Computed values

Q: What does PBEsol give for the (0 0 1) facet of trirutile zinc antimonate (4.7 Å thick film)?
A: The ionization potential (IP) is 7.1 eV.

Q: What does rSCAN give for the (110) surface of BN (F-43m) (7.6 Å film)?
A: The ionization potential (IP) is 6.9 eV.

Q: What does HSE06@PBE give for the (1 0 0) facet of ordered AlSe0.5S0.5 (Pmn21) (5.6 Å thick film)?
A: The ionization potential (IP) is 5.4 eV.

Task: estimate the SCAN result for the (1 1 0) facet of zinc blende Si0.5Ge0.5 (hydrogen-terminated film, 7.9 Å thick).
Answer: ionization potential (IP) 4.8 eV